At the hybrid DFT (HSE06) level, Au on Si's site next to interstitial Fe in diamond cubic Si [Fd-3m] (charge +1, spin 1, about Cs symmetry, nucleus: Si with 3 Si at 2.36 to 2.38 Å, 1 Au at 2.49 Å and 1 Fe at 2.57 Å, 2.57 Å from the atom with the most spin, mean of 2 alike) (remark: may be spin-contaminated) shows a local spin population from Voronoi analysis of -0.077 electrons, a PAW-sphere s spin population of the atom of -0.004 electrons, a site-projected net spin of p character (PAW sphere) of -0.029 electrons and a d contribution to the site's PAW-sphere spin magnetisation of -0.001 electrons.
At the harmonic transition-state theory on rev-vdW-DF2 level, the reaction Al(CH3CH(CH2)CH3)2(EtCp)* → Al(CH3CH(CH2)CH3)(EtCp)* + CH3CH(CH2)CH3* on Al/Ru-terminated RuAl(110) (remark: this method missed its lab check on barriers; an adsorbate's ring lies on the surface, and has nearly left its metal) shows a log10(kf/s⁻¹) at 200 °C of 10.3, a log10(kf/s⁻¹) at 300 °C of 10.9, a log10(kf/s⁻¹) at 400 °C of 11.3 and a log10 kb (s⁻¹ per site, unit coverages) at 300 °C of 7.6.
At the PBEsol on HSE06 geometries level, a substitutional Os impurity at the Zn site (OsZn) in zinc oxide (charge +1, spin 3/2, about Cs symmetry, nucleus: O with 4 Zn at 1.97 to 1.98 Å, 3.44 Å from the atom with the most spin) (remark: the ground state is unsure) shows a ¹⁷O isotropic hyperfine coupling constant of -12.0 MHz, a ¹⁷O dipolar hyperfine coupling T (A∥ = a_iso + 2T) of -1.48 MHz, an oxygen-17 quadrupole coupling constant (QCC) of 0.38 MHz and a local spin population from Voronoi analysis of 0.036 electrons.
At the r2SCAN with HSE06 band edges level, a substitutional Zr impurity at the In site (ZrIn) in InAlP2 [No. 115] (growth conditions chosen to minimise the dopant's formation energy, chemical potentials of -2.99 eV (Zr) and -0.62 eV (In) referenced to the elements) (remark: not checked against measurements) shows a charge-state +1 formation energy (EF at the VB maximum) of 1.01 eV, a charge-state -1 formation energy (EF at the VB maximum) of 4.78 eV and a formation energy (EF = Eg/2) of 2.14 eV.